Calculated properties

| Compound | Symmetry | Case | Theory | Remark | Result |
|---|---|---|---|---|---|
| gas-phase dissociative ionization e⁻ + LaCl2(NHMe) → LaCl(NHMe) + Cl⁺ + 2 e⁻ | - | - | CCSD(T)//ωB97X-D3(BJ) | not checked against measurements | thermochemical threshold energy at 0 K 18.25 eV |
| TiN(111), with a full layer of F in the places of the next N | - | - | RPBE on r²SCAN+rVV10 geometries | an idealized termination | work function 4.20 eV |
| cubic indium oxide | - | fluorine at an interstitial site, in its lowest form at each charge | r²SCAN | not checked against measurements | relaxation volume (charge 0) 7.8 Å³ |
| silanol-terminated SiO₂ (α-cristobalite, (101) face) with 4.9 single ≡Si–OH sites per nm² | - | N atom (in C6H19AlN3; bonded to 2 C and Al) of reacted Al(NMe2)3 (turned into C6H19AlN3 (with H from the slab, on O)), coverage 0.61 per nm² | r²SCAN on r²SCAN+rVV10 geometries | other products may be lower | Bader charge of N (ground state) -1.51 e; Bader charge of N (with the core hole, counting its charge) -1.29 e; adsorbate's gain of Bader electrons with the core hole (which overstates the charge transfer) 0.07 |
| ruthenium | #194 | fluorine diffusing interstitially, in the slowest direction, within the (001) plane | r²SCAN + harmonic transition-state theory | not checked against measurements; most of the impurity would be trapped at vacancies, so a measured diffusivity would be lower; reaching this path from the most stable site may cost more | log10 of the diffusivity in m²/s (100 °C) -19.3; log10 of the diffusivity in m²/s (400 °C) -13.5; log10 of the diffusivity in m²/s (800 °C) -10.9; activation energy of diffusion (Arrhenius slope at 400 °C) 0.96 eV; log10 of the diffusion prefactor D0 in m²/s (400 °C) -6.4 |
| interstitial fluorine in amorphous indium gallium zinc oxide (In:Ga:Zn = 2:1:2) | - | at a site where it rests at charge -1 as a fluoride ion, with F bonded to Ga at 1.95 Å, Zn at 1.95 Å, Zn at 2.25 Å, Fermi level at the conduction band minimum, against ½F2 | HSE06 (relaxed in HSE06) | a learned potential made the glass; not checked against measurements; one site in one model; includes a lasting rearrangement of the glass | formation energy (charge -1) -2.56 eV |
| adlayer of MoCp on Mo/Si-terminated tetragonal MoSi2(110) | - | 1.61 nm² cell | optB88-vdW//rev-vdW-DF2 | not checked against measurements; at best metastable in rev-vdW-DF2; a forced packing, past saturation; lies above a mixture of thinner and denser layers in rev-vdW-DF2 | mean formation energy per adsorbate (5.0 per nm², against Mo(s), CH4(g) and H2(g)) 5.67 eV |
| HZO | #7 | antimony atom occupying a hafnium lattice site, polar orthorhombic phase, Hf and Zr in alternate (001) planes, charge -2, spin 1/2, about C1 symmetry, nucleus: Zr with 7 O at 2.13 to 2.35 Å, with the most spin | PBEsol on HSE06 geometries | not checked against measurements; this charge is never the stable one; a lower, rearranged state exists; the sign means little, as η is near 1 | quadrupole coupling eQVzz/h of ⁹¹Zr -24.6 MHz |
| tetragonal (P42/nmc) Hf0.5Zr0.5O2 with Sc on 6.25% of the cation sites and F on 3.12% of the anion sites | - | stress-free, one quasi-random Hf15Zr15Sc2O62F2 cell | PBEsol | the same calculation in r2SCAN+rVV10 missed its lab check; the cell is held, and may deform if free | mean static permittivity (at fixed strain) 61.0; lowest principal static permittivity (at fixed strain) 19.9; middle principal static permittivity (at fixed strain) 77.0; highest principal static permittivity (at fixed strain) 86.1 |
| reaction CpH* → (Cp)* + H* on Ni-terminated δ-Ni2Si(100) (axes b < a < c) | - | - | harmonic transition-state theory on r²SCAN+rVV10//rev-vdW-DF2 | the same calculation in rev-vdW-DF2 missed its lab check on barriers | log10 of the forward rate constant in s⁻¹ (200 °C) 3.5; log10 of the forward rate constant in s⁻¹ (300 °C) 5.3; log10 of the forward rate constant in s⁻¹ (400 °C) 6.5; log10 of the backward rate constant in s⁻¹ (300 °C, per site at unit coverages) 6.7; log10 of the reaction probability per collision from the gas (300 °C) 0.0 |
| zinc blende cadmium sulfide | #216 | ruthenium atom occupying a cadmium lattice site | DD-RSH-CAM | - | distance from the Ru atom to its nearest neighbour, S (charge +2) 2.23 Å; displacement of the Ru atom from the lattice site (charge +2) 0.03 Å; distance from the Ru atom to its nearest neighbour, S (charge +1) 2.29 Å; displacement of the Ru atom from the lattice site (charge +1) 0.10 Å; distance from the Ru atom to its nearest neighbour, S (charge 0) 2.49 Å; displacement of the Ru atom from the lattice site (charge 0) 0.02 Å |
| the gas-phase dissociative electron attachment e⁻ + GaCl2(dmp) → GaCl(dmp) + Cl⁻ | - | dmp: 3-dimethylaminopropyl | r²SCAN-D4//ωB97X-D3(BJ) | not checked against measurements | thermochemical threshold energy at 0 K 1.03 eV |
| aqueous oxidation of the Ge-Ge bond of GeH2(GeH3)-GeH3 (a cluster model of germanium) by H2O2 with F⁻ | - | 3 further explicit waters, etchant at 1 mol/L, its parts already together, one-step oxidation | ωB97M-V/SMD//B3LYP-D4 | this method missed its lab check | Gibbs energy of the reactant complex relative to the separated reactants (25 °C) 21.2 kJ/mol; Gibbs energy of the product complex relative to the separated reactants (25 °C) -318.3 kJ/mol |
| SiHI₃ adsorbed on the (111) facet of CoSi₂ with Si as the terminating layer | - | - | optB88-vdW//rev-vdW-DF2 | the same calculation in rev-vdW-DF2 missed its lab check | adsorption energy (negative if bound) -0.80 eV; formation energy (against HI(g), SiH4(g) and H2(g)) -2.86 eV |
| polar orthorhombic (Pca21) HfO₂ with Mg on 9.38% of the cation sites and compensating vacancies on 4.69% of the O sites | - | stress-free, one quasi-random Hf29Mg3O61 cell, single domain, axis 1 the long one and 3 along the polarization as counted from fluorite | HSE06 | not checked against measurements; uncertain, as one strain is very soft; functionals disagree widely | piezoelectric constant d33 -1.3 pm/V |
| the aqueous half-reaction [Cu(H2O)6]³⁺ + e⁻ ⇌ [Cu(H2O)6]²⁺ | - | - | ωB97M-V/C-PCM//B3LYP-D4 with no outer waters and a literature proton hydration energy | the same calculation in ωB97M-V/SMD missed its lab check | standard reduction potential vs SHE 4.52 V |